monoclinic WTi₃S₃Se₅ (Pm, No. 6), with the lattice vectors of WMo₃S₃Se₅; PBE+D3(BJ); electronic DOS in a window of about ±0.4 eV centered on the Fermi energy 0.519 states/eV per atom